Simulation summary

optB88-vdW//rev-vdW-DF2 run on Ir(cod) adsorbed on Ir(211), cod: 1,5-cyclooctadiene (remark: the same calculation in rev-vdW-DF2 missed its lab check) finished: formation energy w.r.t. Ir(s) + CH4(g) + H2(g) = 5.29 eV
DD-r2SCAN run on wurtzite AlN [P63mc], N on Al's site, net spin 0 μB at charge +2 and 1 μB at charge +1 (remark: a lower electronic state was found; such values missed their lab check) finished: vertical PL energy, conduction band electron captured by the defect at q = +2 = 2.26 eV, E_opt (vertical), electron photoionization to the conduction band from charge +1 = 6.18 eV, vertical emission energy for recombination of a valence band hole with the defect in charge state +1 = 0.47 eV, vertical excitation energy from the VBM to the defect level, initial charge state +2 = 4.39 eV
rev-vdW-DF2//r2SCAN+rVV10 run on bare TiN(100), reaction Hf(NEtMe)4 → C12H31HfN4* + H* (by C-H scission, on the surface's metal atoms; Hf(NEtMe)4 = tetrakis(ethylmethylamido)hafnium), 1.16 nm² cell (remark: r2SCAN+rVV10 missed its lab check on barriers; crowded by its periodic images) finished: E_TS − E_IS, with the adsorbed state as initial state (IS) = 1.19 eV, energy of the transition state with respect to the separated reactants = -1.15 eV
binary-encounter-Bethe (BEB) theory on Hartree-Fock orbitals with an ωB97M-V threshold run on gaseous GaMe(OH), name: hydroxo(methyl)gallium (remark: not checked against measurements) finished: electron collisional ionisation rate coefficient in a Maxwellian plasma with kT_e = 2 eV = 3.5e-16 m³/s, electron collisional ionisation rate coefficient in a Maxwellian plasma with kT_e = 3 eV = 2.1e-15 m³/s, electron collisional ionisation rate coefficient in a Maxwellian plasma with kT_e = 5 eV = 1.1e-14 m³/s, electron collisional ionisation rate coefficient in a Maxwellian plasma with kT_e = 10 eV = 5.5e-14 m³/s
r2SCAN+rVV10 run on polar orthorhombic (Pca21) HfO2, clamped to the polar phase's (001) plane at -1% biaxial strain, in its own lowest orientation finished: effective number of nearest neighbors of Hf = 6.8, average bond length of Hf = 2.124 Å, effective number of nearest neighbors of O = 3.4, average bond length of O = 2.122 Å
LAK on r2SCAN geometries run on InGaZnO4 in the amorphous phase, Zn atom (bonded to 4 O; 3.59 Å from the defect) at interstitial H (charge -1; as a hydroxyl; nearest metals Zn at 2.2 Å, Zn at 2.3 Å, Ga at 2.4 Å, In at 2.7 Å and In at 3.0 Å) (remark: such values missed their lab check; a learned potential made the glass; it may ionize in a larger cell; metals trap two of the electrons, and in HSE06 such forms are almost never as stable as charge +1; includes a lasting rearrangement of the glass) finished: ⁶⁷Zn NQCC (C_Q) = -26.3 MHz
rev-vdW-DF2//r2SCAN+rVV10 run on a-Si2N2O slab carrying 1.7 NH2, 3.4 OH and 3.4 NH per nm² of surface, etch step (*NH)2(*O)Si(OH) + HF(g) → (*NH)(*O)SiF(OH) + *NH2 (HF breaking the Si-N back bond), at the Si that starts bonded to O at 1.62, O at 1.66, N at 1.70 and N at 1.73 Å, whose 1.73 Å bond breaks, 1.18 nm² cell (remark: not checked against measurements; its edge-sharing tetrahedra may be unusually reactive; one patch of a glass that a learned potential made; one site of one small amorphous model; the surface is metastable, as it has a lower form) finished: energy of the product state with respect to the non-interacting reactants = -0.88 eV
scalar-relativistic r2SCAN run on isolated system of one neutral hydrogen atom and one neutral barium atom, lowest electronic state found finished: energy of the HOMO with the atoms 0.6 Å apart = -2.84 eV, energy of the HOMO with the atoms 0.7 Å apart = -2.89 eV, energy of the HOMO with the atoms 0.8 Å apart = -2.89 eV, energy of the HOMO with the atoms 0.9 Å apart = -2.85 eV, energy of the HOMO with the atoms 1 Å apart = -2.81 eV, energy of the HOMO with the atoms 1.1 Å apart = -2.79 eV
LAK on r2SCAN geometries run on amorphous InGaZnO_x (In/Ga/Zn molar ratio 3/1/1), In atom (bonded to 5 O; 3.97 Å from the defect) at an O vacancy holding one H (charge -1; as H on metal; the missing O was bonded to 3 In and 1 Ga; nearest metals Ga at 1.4 Å, In at 2.0 Å, In at 2.5 Å, In at 3.6 Å and Ga at 3.9 Å) (remark: such values missed their lab check, which had only other elements; a learned potential made the glass; metals trap two of the electrons, and in HSE06 such forms are almost never as stable as charge +1) finished: ¹¹⁵In nuclear quadrupole coupling constant (C_Q) = 152 MHz
HSE06 on r2SCAN geometries run on amorphous In-Zn mixed oxide with a molar In-to-Zn ratio of 1:5, O atom (bonded to 1 In and 3 Zn; 3.25 Å from the defect) at an O vacancy (charge +2; the missing O was bonded to 3 In and 2 Zn; nearest metals In at 2.5 Å, In at 2.5 Å, Zn at 2.5 Å, In at 2.6 Å and Zn at 2.7 Å) (remark: such values missed their lab check; a learned potential made the glass; the sign means little, as η is near 1) finished: ¹⁷O quadrupolar coupling constant C_Q = 2.49 MHz
HSE06 hybrid DFT run on wurtzite GaN co-doped with Mg (25% of cation sites) and Sn (25% of cation sites), stress-free, one quasi-random Ga24Mg12Sn12N48 cell (remark: not checked against measurements) finished: cell parameter a = 3.306 Å, lattice parameter c = 5.317 Å
HSE06 on r2SCAN geometries run on amorphous InGaZnO_x (In/Ga/Zn molar ratio 1/2/1), 36 Ga atoms, defect-free, quenched sample 2 (remark: such values missed their lab check; a learned potential made the glass) finished: ⁷¹Ga C_Q magnitude averaged over all sites = 16.1 MHz, mean absolute value of C_Q (eQV_zz/h) for ⁷¹Ga in the 24 GaO4 units = 15.8 MHz, mean absolute value of C_Q (eQV_zz/h) for ⁷¹Ga in the 12 GaO5 units = 16.6 MHz
r2SCAN+rVV10 on rescaled rev-vdW-DF2 geometries run on In in place of one Al atom 5.4 Å below the Al-terminated Al3Ti(110) surface (remark: the same calculation in rev-vdW-DF2 missed its lab check on pure metals) finished: ΔE for host + InH3(g) → host with In in place of one Al + 3/2 H2(g) + Al(s) = -1.33 eV
transition-state theory on optB88-vdW//r2SCAN+rVV10 run on amorphous SiO2 with 4.1×10¹⁴ OH/cm², reaction O-H* + SiH2I2 → O-SiHI2* + H2, 1.45 nm² cell, gas at 10 Pa (remark: r2SCAN+rVV10 missed its lab check on sticking probabilities; one patch of a glass that a learned potential made; the slab has a lower form; with estimated vibrations) finished: log₁₀ of the net reaction rate per surface site (s⁻¹) at 150 °C, side reactions ignored = -7.5, log₁₀ of the net reaction rate per surface site (s⁻¹) at 250 °C, side reactions ignored = -6.3, log₁₀ of the net reaction rate per surface site (s⁻¹) at 350 °C, side reactions ignored = -5.5, log₁₀ of the net reaction rate per surface site (s⁻¹) at 450 °C, side reactions ignored = -4.8
r2SCAN ΔSCF run on B4 ZnO, defect pair of a vacant Zn site and a substitutional Mg impurity at the Zn site, charge -2, atom: O with 1 Mg at 1.88 Å and 2 Zn at 1.88 Å, 1.9 Å from the defect (remark: such values missed their lab check) finished: E_B(O 1s) − E_B(O 1s, perfect crystal) = -1.97 eV, initial-state contribution to the O 1s core-level shift relative to the perfect crystal = -2.22 eV, core-hole screening component of the oxygen 1s XPS chemical shift vs. the defect-free crystal = 0.25 eV
a collision-limit estimate on CCSD(T)//PBE0-D3(BJ) run on gas-phase reaction Ti(GeH3)(NMe2)3 → Ti(NMe2)3 + GeH3 (remark: not checked against measurements) finished: maximum possible log10 k∞ at 200 °C, k∞ in s⁻¹ = -10.4, maximum possible log10 k∞ at 300 °C, k∞ in s⁻¹ = -5.4, maximum possible log10 k∞ at 400 °C, k∞ in s⁻¹ = -1.9
PBEsol on r2SCAN+rVV10 geometries run on shorted MIM capacitor with a wurtzite AlN(0001) dielectric and Mo(110) electrodes, 8 cation planes thick, bcc Mo strained to fit the film, abrupt single-domain model, polarized from bottom to top, with one N moved from the film's outermost layer into the electrode at the bottom interface, one per 42 Å², neutral cell (remark: not checked against measurements; includes the electrode's rearranging) finished: energy with that N displaced into the electrode, relative to leaving it in place = 2.55 eV
DFT-LDA run on wurtzite GaN with 8.33% Sc on the cation sublattice, (0001) film at -2% biaxial strain, one quasi-random Ga44Sc4N48 cell, single domain (remark: not checked against measurements) finished: piezoelectric stress coefficient e33 = 0.68 C/m2, piezoelectric stress coefficient e31 = -0.65 C/m2, piezoelectric stress coefficient e15 = -0.43 C/m2, e31,eff of a substrate-clamped thin film = -0.85 C/m2
r2SCAN+rVV10 run on Si(001)-(2×1):H surface, apart from the reacting sites, reaction Cl* + H* → HCl(g) (recombinative desorption) at neighbouring atoms of two dimers in one row (Si-Cl and Sn-H), 2.36 nm² cell finished: zero-point vibrational contribution to the energy of reaction to the separated products = -0.05 eV
r2SCAN+rVV10//rev-vdW-DF2 run on SiH3CH2CHCH2* → SiH2CH2CHCH2* + H* on the Si-terminated CoSi2(111) surface (remark: not checked against measurements) finished: surface reaction energy ΔE, each adsorbate in its own cell = -1.31 eV
HISS run on interstitial H near the interface of pseudomorphic Si on Si0.75Ge0.25(001), 1.3 Å into the Si from interface 1, bonded to 2 Si at charge +1, bonded to 1 Si at charge -1 (remark: one site in one model; the same calculation in HSE06 missed its lab check) finished: (+1/-1) charge transition level above the VBM of Si0.75Ge0.25 = 0.83 eV
transition-state theory on r2SCAN+rVV10 (no better than guessing on published processes) run on bare Ru(0001) versus 4H-SiC(0001), with one OH on each top Si atom, initial uptake of bis(ethylcyclopentadienyl)ruthenium after the inhibitor aniline (100 Pa; a layer with a one-molecule gap in each cell wherever it stays), precursor at 10 Pa (remark: this method missed its lab check on sticking probabilities; first steps on ideal surfaces, not a film's selectivity; this approach missed its lab check on selectivity; uptake on Ru(0001) may be too high; uptake on hydroxylated SiC may be too high) finished: log10 of the uptake rate on Ru(0001) over that on hydroxylated SiC at 150 °C = 31.0, log10 of the uptake rate on Ru(0001) over that on hydroxylated SiC at 250 °C = 26.3, log10 of the uptake rate on Ru(0001) over that on hydroxylated SiC at 350 °C = 23.0
r2SCAN meta-GGA run on amorphous In-Ga mixed oxide with a molar In-to-Ga ratio of 1:1, In atom (bonded to 5 O; 3.84 Å from the defect) at an O vacancy (charge +2; the missing O was bonded to 1 In and 3 Ga; nearest metals In at 2.0 Å, Ga at 2.3 Å, Ga at 2.5 Å, Ga at 2.6 Å and Ga at 2.9 Å) (remark: such values missed their lab check, which had only other elements; a learned potential made the glass) finished: ¹¹⁵In nuclear quadrupole coupling constant (C_Q) = 264 MHz, asymmetry parameter of the nuclear quadrupole interaction = 0.83
r2SCAN ΔSCF on r2SCAN+rVV10 geometries run on bare W(110), C atom (in C4H4; bonded to H and 2 C, and to 2 W of the surface) of reacted thiophene (split into C4H4 (on W) and S (on W)), coverage 0.88 per nm² (remark: not checked against measurements; other products may be lower) finished: core-level C 1s binding-energy shift (relative to C bonded to H and 2 C in gaseous thiophene, after adding the adsorbate-free surface's work function) = -1.16 eV, initial-state part of the C 1s shift (relative to C bonded to H and 2 C in gaseous thiophene, after adding the adsorbate-free surface's work function) = 1.85 eV, final-state (screening) part of the C 1s shift (relative to C bonded to H and 2 C in gaseous thiophene, after adding the adsorbate-free surface's work function) = -3.01 eV